DFT results

According to r²SCAN on r²SCAN+rVV10 geometries, a C atom (bonded to H and 2 O) of intact adsorbed HCOOH on fluorinated m-HfO$_{2}$(001) with 7.6 bridging F/nm² (adsorbate coverage of 0.95 per nm²) (remark: one of several forms of this termination; the surface is metastable, as it has a lower form) has a Bader charge on C in the ground state of 1.68 e.
At the r2SCAN level, substitutional C on the O site paired with substitutional Si on the Al site ($\mathrm{C_{O}}$–$\mathrm{Si_{Al}}$) in alpha-Al$_{2}$O$_{3}$ (charge -3, atom: C with 1 Si at 1.70 Å and 3 Al at 1.88 to 1.96 Å, part of the defect) shows a ground-state Bader charge of C of -2.81 e.